Calculated properties

Within HSE06+D3, SiAsSe (Pnna) is found to have a calculated band gap of 2.61 eV.
Within HSE06, Ba7Mo4O19 (C2/m, monoclinic) is found to have an energy of formation of -2.58 eV per atom.
Within a fit to the RPA's screening (on r²SCAN's bands), MgSi2O5 (Pbam, orthorhombic) is found to have an inverse range of the screening of 1.52 Å⁻¹.
Within r²SCAN+U with independent particles and r²SCAN+U's gap, BaFe2O4 (Cmc21, orthorhombic) is found to have a Abbe number of 12.2, a spread of the onset of absorption between polarisations of 0.01 eV, an electronic permittivity by independent particles of 4.22, an absorption coefficient at 589 nm of 0.00 per μm and a limiting solar efficiency of a film 30 nm thick of 0.49 %.
Measurements on Cu2ZnSiS4 (orthorhombic wurtz-stannite, Pmn21) find a density of 3.94 g/cm³ (observed). Cu2ZnSiS4 (Pc) was studied in r²SCAN, where its density equals 4.04 g/cm³, its energy above competing phases equals -17 meV/atom and its cohesive energy equals 3.90 eV/atom.
Within r²SCAN+rVV10, Bi2CuSe3Cl (P21/m) is found to have a lattice thermal conductivity in its best direction at 300 K by the Boltzmann equation in r2SCAN of 1.19 W/(m K).
alpha-MoGe2 was studied in r²SCAN, where its energy of formation equals -0.15 eV per atom.
Within strained cells' levels (r²SCAN, without spin-orbit coupling), Cd2SbBr (I-42d, tetragonal) is found to have an electrons' deformation potential of 2.9 eV.
Within Meep, on r²SCAN+rVV10, BiSc3Te2 (R-3m, rhombohedral) is found to have a wire-grid extinction ratio at 365 nm of 22.2 dB and a wire-grid transmittance at 365 nm of 68 %.
IrCu3 (R-3m, rhombohedral) was studied in r²SCAN, where its spin polarisation of the current, negative for the minority spin equals 0.00 %, its lowest plasma frequency of any direction equals 5.64 eV, its highest plasma frequency of any direction equals 7.05 eV, its resistivity times mean free path equals 8.6 10⁻¹⁶ Ω m², its resistivity times mean free path, along the best axis equals 7.8 10⁻¹⁶ Ω m² and its resistivity times mean free path, along the worst axis equals 10.6 10⁻¹⁶ Ω m².
Within r²SCAN, the (0001) surface of KNd2S3 (P63/mmc) is found to have a surface energy of 0.53 J/m².
TiVSnC (P63mc, hexagonal) was studied in r²SCAN+rVV10, where its volume equals 14.1 Å³ per atom.